Simulation summary

With DFT-HSE06, we obtain for V3MnLi2O8 (space group No. 146) a volume of 10 Å³/atom.